Calculated properties

We ran GGA-PBEsol on wurtzite GaN in P63mc ((11-20) plane strained biaxially by -0.8%) (remark: doubtful) and found that its strain perpendicular to the (11-20) plane is 0.531 %.

When ordered AlP0.5As0.5 in P3m1 ((11-20) plane strained biaxially by +1.2%) is calculated with GGA-PBEsol, the strain perpendicular to the (11-20) plane is -0.774 %.